According to PBE, a (001)-oriented surface of MnTe2 (manganese ditelluride) (space group Pa-3) (10.1 Å film) has a net magnetization of 1.1 μB/atom.
According to PBEsol, AuPd (space group R-3m) has a lattice constant a of 2.820 Å, a length of lattice vector c of 13.71 Å, a density of 16.00 g/cm3, a mean nearest-neighbor separation of 2.806 Å and a minimum nearest-neighbour distance of 2.806 Å.
At the r²SCAN level, Sn2CSi (space group P-4m2) shows a N(E) within ~0.4 eV of EF of 0.091 states/eV per atom.
At the PBEsol level, CuAl (space group P-6m2) shows an enthalpy of formation of -0.1 eV/atom. Measurements on CuAl (η2, C2/m) find a formation enthalpy of -39.9 kJ/mol.
At the PBEsol level, the (100) surface of TiSnO4 (space group Pmn21) (4.6 Å film) shows a surface energy per unit area of 2.0 J m⁻².
At the PET-OMAD-S (machine-learned potential) level, ZnPtSc2 (space group Fm-3m) shows an enthalpy of formation of -0.9 eV/atom.
According to RPBE+D3, AlGaInP3(11-20) (space group P3m1) (6.0 Å film) has an E_vac − E_VBM of 5.4 eV.
At the PBEsol level, PtPdSi (space group I-4m2) shows a N(E) within ~0.4 eV of EF of 0.392 states/eV per atom.
According to PBE+D3(BJ), ordered AlAs0.25Sb0.75 (space group P-43m) has a bulk modulus B of 58 GPa.
According to PBE, ordered Sb2SeS0.5Te1.5 (space group C2/m) has an enthalpy of mixing ΔH_mix from the P-1 end members Sb4Se3Te3 and Sb4S3Te3 of -2.174 meV per atom.
At the SCAN level, ordered CdS0.6Se0.4(11-20) (space group R3m) (4.2 Å film) shows an E_vac − E_VBM of 6.1 eV.
According to SevenNet-0 (machine-learned potential), BiK2SbF12 (space group Cmmm) has an enthalpy of formation of -2.4 eV/atom.
At the PBEsol level, MgLi2(100) (space group Cmcm) (9.8 Å film) shows a N(E) within ~0.2 eV of EF of 0.546 states/eV per atom.
At the PBEsol level, Si7C4Ge3 (space group Imm2) shows a lattice constant a of 3.187 Å, a unit-cell edge length b of 25.10 Å and a length of lattice vector c of 4.824 Å.
According to PBE, tetragonal silicon disulfide(110) (6.0 Å film) has an electron affinity (EA) of 4.5 eV.
According to LDA, WPbS4(001) (space group I41/a) (3.9 Å film) has an E_vac − E_VBM of 5.9 eV.
According to PBEsol, ordered ZnGe0.5Si0.5N2 (space group Pc) has a lattice constant a of 5.110 Å, a unit-cell edge length b of 5.342 Å and a length of lattice vector c of 8.121 Å.
At the PBE level, Br_Cl (q = 0) (site 1 of 3) in RbTl5Cl5Br (space group Pmmm) (24-atom cell) shows a mean outward NN displacement Δr around the defect of 0.066 Å and a greatest distance moved by any host atom of 0.067 Å.
According to MS2, rock-salt tin telluride(110) (4.5 Å film) has an electron affinity (EA) of 3.8 eV. As measured, SnTe (cubic, Fm-3m) has an electron affinity of 4.5 eV (298 K).
At the PET-MAD-S 1.6+D3(BJ) (machine-learned potential) level, a 2D slab of ZrHf2S6 shows an average in-plane Young's modulus of the sheet of 72.44 N/m.
At the PBE+D3(BJ) level, ordered W0.5Mo0.5S0.5Se1.5 (space group P3m1) (under -2% of biaxial strain in the (0001) plane) shows a lattice constant a of 3.180 Å and a length of lattice vector c of 12.68 Å.
At the revPBE level, Pb_Al in AlB2 (aluminum diboride) (space group P6/mmm) (1 in 18) shows a N(E) within ~0.4 eV of EF of 0.115 states/eV per atom.
According to PET-MAD-S 1.6+D3(BJ) (machine-learned potential), ordered InSe0.5S0.5 (space group Pmn21) has an enthalpy of formation of -0.7 eV/atom.
At the PBEsol level, a 2D slab of tetragonal tin monoxide (1 layer) (remark: doubtful: it includes the strain energy of another functional's geometry) shows an enthalpy of formation of -1.3 eV/atom.